{"compound": "V2RuFe", "space_group": "No. 123", "system": "(100) in-plane biaxial strain of -1.6%", "method": "DFT (PBEsol)", "density of states within about 0.2 eV of the Fermi level [states/eV per atom]": 1.240, "spin polarisation near the Fermi level [%]": 42.19, "largest spin moment on one atom [μB]": 1.204, "energy relative to the unstrained cell [meV/atom]": 6.743, "mean in-plane stress, positive in tension [GPa]": -5.317}
{"compound": "LaFeSi", "space_group": "No. 129", "system": "+0.5% uniaxial deformation along [110]", "method": "DFT (PBEsol)", "density of states within about 0.2 eV of the Fermi level [states/eV per atom]": 0.885, "energy relative to the unstrained cell [meV/atom]": 0.286, "uniaxial stress, positive in tension [GPa]": 0.987}
{"compound": "Co3AgCuIn", "space_group": "No. 156", "method": "DFT (PBEsol)", "density of states within about 0.2 eV of the Fermi level [states/eV per atom]": 1.441, "spin polarisation near the Fermi level [%]": -66.86, "largest spin moment on one atom [μB]": 1.338}
{"compound": "TiTaSiGe", "space_group": "Cm", "method": "revPBE", "density of states within about 0.2 eV of the Fermi level [states/eV per atom]": 0.497, "mean Fermi velocity [10⁵ m/s]": 4.399}
{"compound": "VZn3", "space_group": "No. 221", "method": "WC", "density of states within about 0.2 eV of the Fermi level [states/eV per atom]": 0.461, "mean Fermi velocity [10⁵ m/s]": 3.789, "shear modulus (Hill average) [GPa]": 80.46, "Young's modulus (Hill average) [GPa]": 203.1, "elastic constant C11 [GPa]": 212.0, "elastic constant C12 [GPa]": 107.2}
{"compound": "Pd (palladium)", "space_group": "No. 227", "method": "DFT-LDA", "density of states within about 0.2 eV of the Fermi level [states/eV per atom]": 1.701}
{"compound": "TiNbMoSi6", "space_group": "No. 3", "system": "(001) in-plane biaxial strain of +2.25%", "method": "DFT (r2SCAN)", "density of states within about 0.2 eV of the Fermi level [states/eV per atom]": 0.302, "energy relative to the unstrained cell [meV/atom]": 19.05, "mean in-plane stress, positive in tension [GPa]": 9.489}
{"compound": "WNbS4", "space_group": "No. 187", "system": "(0001) in-plane biaxial strain of +1%", "method": "GFN1-xTB (tight binding)", "density of states within about 0.2 eV of the Fermi level [states/eV per atom]": 0.761, "energy relative to the unstrained cell [meV/atom]": 2.161, "mean in-plane stress, positive in tension [GPa]": 1.826}
{"compound": "PtPdSi2", "space_group": "Pmn21", "system": "-1% uniaxial strain along [100]", "method": "DFT (PBEsol)", "density of states within about 0.2 eV of the Fermi level [states/eV per atom]": 0.232, "energy relative to the unstrained cell [meV/atom]": 0.534, "uniaxial stress, positive in tension [GPa]": -1.256}
{"compound": "In2NAs", "space_group": "No. 156", "method": "r²SCAN+D3(BJ)", "density of states within about 0.2 eV of the Fermi level [states/eV per atom]": 0.169}
{"compound": "CoSi2 (cobalt disilicide)", "space_group": "No. 225", "system": "in the RuSi2 lattice", "method": "DFT-LDA", "density of states within about 0.2 eV of the Fermi level [states/eV per atom]": 0.506, "mean Fermi velocity [10⁵ m/s]": 5.672, "largest spin moment on one atom [μB]": 0.000}
{"compound": "YO (yttrium monoxide)", "space_group": "No. 216", "system": "(110) in-plane biaxial strain of +1%", "method": "DFT (PBE)", "density of states within about 0.2 eV of the Fermi level [states/eV per atom]": 0.775, "mean Fermi velocity [10⁵ m/s]": 3.871, "energy relative to the unstrained cell [meV/atom]": 2.213, "mean in-plane stress, positive in tension [GPa]": 1.781}